Simulation summary

LaTa$_2$Ir$_2$ (I4/mmm, no. 139) by the Boltzmann equation for a metal (on r2SCAN's electron-phonon coupling, with PBEsol's spin-orbit correction) -> conduction-electron mean free path at 300 K calculated with r2SCAN plus any correction for spin-orbit interaction 7.7 nm, resistivity due to phonon scattering at 300 K, calculated with the r2SCAN functional and any correction for spin-orbit interaction 18.85 micro-ohm cm, ρ(300 K) for 8 nm × 8 nm wire (r2SCAN, SOC-corrected where applicable) 27.7 micro-ohm cm, r2SCAN Drude scattering time τ of electrons at 300 K, including any SOC correction 13.6 fs, electrical resistivity anisotropy ratio (max/min) 1.96, electrical resistivity due to phonon scattering at 300 K along the least resistive direction 15.77 micro-ohm cm
Sc$_3$CuAl$_3$Ge$_2$ (P-62m, no. 189) by phonons alone in r2SCAN, at 300 K -> conduction-electron mean free path at 300 K calculated with r2SCAN plus any correction for spin-orbit interaction 6.2 nm, resistivity due to phonon scattering at 300 K, calculated with the r2SCAN functional and any correction for spin-orbit interaction 31.68 micro-ohm cm
Mg$_2$RuSi$_2$ (C2/m, no. 12) by phonons alone in r2SCAN, at 300 K -> conduction-electron mean free path at 300 K calculated with r2SCAN plus any correction for spin-orbit interaction 6.9 nm, resistivity due to phonon scattering at 300 K, calculated with the r2SCAN functional and any correction for spin-orbit interaction 30.61 micro-ohm cm
Ta2Mo2C3 (C2/m) by the Boltzmann equation for a metal (on r2SCAN's electron-phonon coupling, with PBEsol's spin-orbit correction) -> conduction-electron mean free path at 300 K calculated with r2SCAN plus any correction for spin-orbit interaction 3.2 nm, resistivity due to electron-phonon scattering at 300 K 49.61 micro-ohm cm, ρ(300 K) for 8 nm × 8 nm wire (r2SCAN, SOC-corrected where applicable) 59.5 micro-ohm cm, r2SCAN Drude scattering time τ of electrons at 300 K, including any SOC correction 6.4 fs, resistivity anisotropy ρ$_{max}$/ρ$_{min}$ (r2SCAN, with any spin-orbit correction) 1.35, ρ$_{ph}$(300 K) along the best-conducting direction (r2SCAN, SOC-corrected where applicable) 44.34 micro-ohm cm
rocksalt thorium nitride (Fm-3m, no. 225) by the Boltzmann equation for a metal (on r2SCAN's electron-phonon coupling, with PBEsol's spin-orbit correction) -> conduction-electron mean free path at 300 K calculated with r2SCAN plus any correction for spin-orbit interaction 4.4 nm, resistivity due to phonon scattering at 300 K, calculated with the r2SCAN functional and any correction for spin-orbit interaction 21.92 micro-ohm cm, ρ(300 K) for 8 nm × 8 nm wire (r2SCAN, SOC-corrected where applicable) 31.1 micro-ohm cm, Drude transport lifetime τ$_{tr}$ at T = 300 K 4.95 fs, resistivity anisotropy ρ$_{max}$/ρ$_{min}$ (r2SCAN, with any spin-orbit correction) 1.00, ρ$_{ph}$(300 K) along the best-conducting direction (r2SCAN, SOC-corrected where applicable) 21.92 micro-ohm cm
CrB-type zirconium monosilicide by phonons alone in r2SCAN, at 300 K -> conduction-electron mean free path at 300 K calculated with r2SCAN plus any correction for spin-orbit interaction 18.6 nm, resistivity due to phonon scattering at 300 K, calculated with the r2SCAN functional and any correction for spin-orbit interaction 13.42 micro-ohm cm
Co2Al2Si (P-3m1) by phonons alone in r2SCAN, at 300 K -> conduction-electron mean free path at 300 K calculated with r2SCAN plus any correction for spin-orbit interaction 9.3 nm, resistivity due to electron-phonon scattering at 300 K 11.83 micro-ohm cm
LaPd$_3$Se$_4$ (Pm-3n, no. 223) by phonons alone in r2SCAN, at 300 K -> conduction-electron mean free path at 300 K calculated with r2SCAN plus any correction for spin-orbit interaction 6.1 nm, resistivity due to phonon scattering at 300 K, calculated with the r2SCAN functional and any correction for spin-orbit interaction 76.91 micro-ohm cm